Calculations on KSrBi (No. 194) with MACE-MPA-0 (machine-learned potential) yield a formation energy of -0.67 eV per atom.

With rev-vdW-DF2, we obtain for Ru3Ge (No. 194) a formation energy of 0.19 eV per atom.

Calculations on TaTiWMo5 (P42/mmc) with r2SCAN yield a formation energy of -0.12 eV per atom.

With r2SCAN, we obtain for HgZn2SSe2 (No. 8) a formation energy of -0.67 eV per atom.

Calculations on CaZnGa3 (No. 107) with PET-MAD-S 1.6 (machine-learned potential) yield a formation energy of -0.43 eV per atom.

With PBEsol, we obtain for CoSn4 (No. 68) a formation energy of -0.11 eV per atom.

Calculations on Nb7C3N4 (No. 187) with PET-OMat-S (machine-learned potential) yield a formation energy of -0.78 eV per atom.

Calculations on Sc4Sb3AsO12 (No. 160) with PBEsol yield a formation energy of -2.42 eV per atom.

Calculations on Ba3Mg3Au6Zn2Cd (No. 5) with PBEsol yield a formation energy of -0.54 eV per atom.

With PBEsol, we obtain for CsRbMgCrH6 (No. 156) a formation energy of -0.19 eV per atom.

With r2SCAN, we obtain for Ba2Sr2N2FBr (No. 10) a formation energy of -1.77 eV per atom.

With optB86b-vdW, we obtain for Hf2Ta2V3C7 (No. 160) (remark: doubtful: it includes the strain energy of another functional's geometry) a formation energy of -0.69 eV per atom.

With rev-vdW-DF2, we obtain for Bi4Te3SeS2 (No. 8) a formation energy of -0.35 eV per atom.

With r2SCAN, we obtain for Rb2LiMnH6 (No. 164) a formation energy of -0.29 eV per atom.

With PET-MAD-S 1.6 (machine-learned potential), we obtain for TiTa2Nb6 (No. 12) a formation energy of 0.00 eV per atom.

Calculations on VMo3Ge8 (No. 71) with PET-OMAD-S (machine-learned potential) yield a formation energy of -0.24 eV per atom.

With r2SCAN, we obtain for Y2BiCu3O6 (C2/m) a formation energy of -2.07 eV per atom.

Calculations on CsLi2BiBr6 (R-3) with PET-OMat-S+D3(BJ) (machine-learned potential) yield a formation energy of -1.54 eV per atom.

With r2SCAN, we obtain for La2Rh2Pd (No. 71) a formation energy of -0.77 eV per atom.

Calculations on PtAuAg2 (Pmm2) with r²SCAN+D3(BJ)-ATM+SOC (remark: doubtful: it includes the strain energy of another functional's geometry) yield a formation energy of -0.02 eV per atom.

Calculations on Mn3Cr3Fe5Si5 (R3m) with PBEsol (remark: doubtful) yield a formation energy of -0.38 eV per atom.

With PET-OMat-S+D3(BJ) (machine-learned potential), we obtain for Sc2Sb2Se3S3 (No. 6) a formation energy of -1.07 eV per atom.

With PBEsol, we obtain for Y6Mg3ZnGa2 (No. 8) a formation energy of -0.33 eV per atom.

Calculations on CsZnInP2 (No. 12) with LDA (remark: doubtful: it includes the strain energy of another functional's geometry) yield a formation energy of -0.33 eV per atom.

Calculations on Ti6TaMoCu4 (No. 139) with HSE06 yield a formation energy of 0.05 eV per atom.

With r2SCAN, we obtain for Hf2AsP (No. 166) (remark: doubtful: it includes the strain energy of another functional's geometry) a formation energy of -1.25 eV per atom.

Calculations on Y6AsS5 (No. 12) with HSE06 yield a formation energy of -2.16 eV per atom.

With PET-OMat-S (machine-learned potential), we obtain for Ir3CuZn4 (No. 139) a formation energy of -0.16 eV per atom.

With MACE-MPA-0 (machine-learned potential), we obtain for Hf4ZrFe5 (P4/mmm) a formation energy of -0.29 eV per atom.

With LDA, we obtain for MoAl2 (Cmcm) (remark: doubtful: it includes the strain energy of another functional's geometry) a formation energy of -0.28 eV per atom.

With PBEsol, we obtain for AuCu5 (P-62m) a formation energy of 0.00 eV per atom.

Calculations on Al5B2N7 (R3m) with MS2 (remark: doubtful: it includes the strain energy of another functional's geometry) yield a formation energy of -1.22 eV per atom.